Calculated properties

epsilon-GaSe by crystal optics for second-harmonic generation (r2SCAN+rVV10's bands, shifted to HSE06's gap) => shortest phase-matching SHG output wavelength 710 nm, birefringence Δn at 2090 nm 0.323; vs measured: size of the birefringence = 0.34 (hexagonal, P-6m2, approximate)
SnHPO3 (Cc, No. 9) by crystal optics for second-harmonic generation (r2SCAN+rVV10's bands, shifted to HSE06's gap) => shortest phase-matching SHG output wavelength 442 nm, birefringence Δn at 1064 nm 0.057
Rb2KZrOF5 (I4mm, No. 107) by crystal optics for second-harmonic generation (r2SCAN's bands, shifted to HSE06's gap) => shortest phase-matching SHG output wavelength 338 nm, birefringence Δn at 1064 nm 0.040